DFT results

Calculations on MgAg2SnSe4 (P-42m) (-1.5% uniaxial strain along [001]) with PET-MAD-S 1.6 (machine-learned potential) yield a volume of 27 Å³/atom.